monoclinic Ag2BC11F10 (No. 8), dopants far apart | r²SCAN+D3(BJ) | shortest distance between the two B atoms: 4.511 Å